{"compound": "α-cristobalite SiO2(101) with 4.9 Si-H per nm²", "system": "reaction Si-H* + SiMe3(NMe2) → Si-SiMe3* + HNMe2 (SiMe3(NMe2) = (dimethylamino)trimethylsilane), 1.63 nm² cell, gas at 10 Pa", "method": "transition-state theory on optB88-vdW//r2SCAN+rVV10", "remark": "r2SCAN+rVV10 missed its lab check on sticking probabilities; with estimated vibrations", "lg(r_net / s⁻¹) per site, competing pathways excluded, T = 150 °C": -19.2, "lg(r_net / s⁻¹) per site, competing pathways excluded, T = 250 °C": -16.1, "lg(r_net / s⁻¹) per site, competing pathways excluded, T = 350 °C": -14.0, "lg(r_net / s⁻¹) per site, competing pathways excluded, T = 450 °C": -12.4}
{"compound": "amorphous Si3N4 with 4.3 NH2 and 4.3 NH per nm²", "system": "reaction [C5H7O2]* + Mo(NtBu)2(NMe2)2 → NMe2* + [C5H7O2]Mo(NtBu)2(NMe2) (Mo(NtBu)2(NMe2)2 = bis(tert-butylimido)bis(dimethylamido)molybdenum) at a full inhibitor layer of acetylacetone (enol) (bound by Hacac + NH2* → C5H7O2* + NH3; 3.4 per nm²), less one molecule per cell,, 1.16 nm² cell, gas at 10 Pa", "method": "transition-state theory on rev-vdW-DF2//r2SCAN+rVV10", "remark": "not checked against measurements; crowded by its periodic images; from a constrained structure, not a true saddle; its edge-sharing tetrahedra may be unusually reactive; one patch of a glass that a learned potential made; the final products' energy is unknown; the slab has a lower form; with estimated vibrations", "lg(r_net / s⁻¹) per site, competing pathways excluded, T = 150 °C": -50.5, "lg(r_net / s⁻¹) per site, competing pathways excluded, T = 250 °C": -41.9, "lg(r_net / s⁻¹) per site, competing pathways excluded, T = 350 °C": -36.0}
{"compound": "clean Ru(0001)", "system": "reaction Hf(NMe2)4 → C8H23HfN4* + H* (by C-H scission; Hf(NMe2)4 = tetrakis(dimethylamido)hafnium) at a full inhibitor layer of ethanol (bound by EtOH → C2H5O* + ½ H2; 5.7 per nm²), 1.57 nm² cell, gas at 10 Pa", "method": "transition-state theory on r2SCAN+rVV10", "remark": "not checked against measurements; assumes that the H is carried off; the inhibitors move aside, over an unknown barrier; with estimated vibrations", "lg(r_net / s⁻¹) per site, competing pathways excluded, T = 150 °C": -15.9, "lg(r_net / s⁻¹) per site, competing pathways excluded, T = 250 °C": -14.1, "lg(r_net / s⁻¹) per site, competing pathways excluded, T = 350 °C": -12.9}
{"compound": "a-Al₂O₃ slab with 7.2 surface OH per nm²", "system": "reaction MoCl5 → MoCl4* + Cl* at a full inhibitor layer of 1-octanethiol (bound by OctSH + OH* → C8H17S* + H2O; 4.5 per nm²), less one molecule per cell,, 1.11 nm² cell, gas at 10 Pa", "method": "transition-state theory on r2SCAN+rVV10", "remark": "not checked against measurements; a product has no bond to the surface, and might desorb; a surface atom is drawn up, over an unknown barrier; from a constrained structure, not a true saddle; one patch of a glass that a learned potential made; the product can fall back, so it assumes a further step that takes 1 s; the slab has a lower form; with estimated vibrations", "lg(r_net / s⁻¹) per site, competing pathways excluded, T = 250 °C": -9.0, "lg(r_net / s⁻¹) per site, competing pathways excluded, T = 400 °C": -10.1, "lg(r_net / s⁻¹) per site, competing pathways excluded, T = 550 °C": -10.7}